Simulation summary

According to HSEsol, a film, in (110) orientation, of SnZr8 (≈14-Å-thick layer, film plane {100} in the underlying cubic frame, outermost Zr exchanged for Ti) has a density of electronic states g(E) within roughly 0.2 eV on either side of the Fermi level of 0.637 states/eV per atom, a spin polarisation near the Fermi level of 8.93 % and a maximum atom-resolved spin moment of 1.560 Bohr magnetons. At the HISS level, a (1 1 0) slab of ZrHf4C2N3 (#107) (t_film = 4.6 Å) shows a density of electronic states g(E) within roughly 0.2 eV on either side of the Fermi level of 0.319 states/eV per atom. According to r2SCAN+rVV10, Ru2Co3Al5 (P4/mmm) has a density of electronic states g(E) within roughly 0.2 eV on either side of the Fermi level of 0.385 states/eV per atom. According to DFT (LDA), a (1 0 1) slab of AlAu (#129) (t_film = 8.8 Å) has a density of electronic states g(E) within roughly 0.2 eV on either side of the Fermi level of 0.398 states/eV per atom. According to r2SCAN+SOC, the (110) surface of Pt3Cu2 (P4/m) (17.2 Å film) has a density of electronic states g(E) within roughly 0.2 eV on either side of the Fermi level of 0.890 states/eV per atom. According to DFT-PBEsol, Pt5NiGeSi2 (Amm2) has a density of electronic states g(E) within roughly 0.2 eV on either side of the Fermi level of 0.227 states/eV per atom, a G_VRH of 35.13 GPa, an aggregate Young's modulus Y (VRH) of 99.93 GPa, a νH of 0.422, a longitudinal sound velocity vl (polycrystalline) of 4.172 km/s and a transverse sound velocity vt of the polycrystalline aggregate of 1.529 km/s. At the DFT-PBEsol level, the (100) surface of Ta2Ni3 (P4/nmm) (4.7 Å film) shows a density of electronic states g(E) within roughly 0.2 eV on either side of the Fermi level of 1.266 states/eV per atom. At the SOGGA level, a (1 0 1) slab of Ga4Cr2Sc (#139) (t_film = 3.9 Å) shows a density of electronic states g(E) within roughly 0.2 eV on either side of the Fermi level of 0.900 states/eV per atom and a maximum atom-resolved spin moment of 0.001 Bohr magnetons.